Computed values

compound, case, method, remark, average distance from Se to its nearest neighbors [Å], shortest Se nearest-neighbor distance [Å], max. Se NN distance [Å], off-site displacement of the selenium atom [Å], average nearest-neighbor distance of the replaced atom in the undoped crystal [Å]
GaAlAs2 (P-4m2) with Se on 3.12% of the As sites (6.8×10²⁰ cm⁻³), "ordered alloy, periodic array of neutral dopants, at the undoped r2SCAN lattice, site symmetry mm2", r²SCAN, not checked against measurements, 2.558, 2.509, 2.608, 0.00, 2.457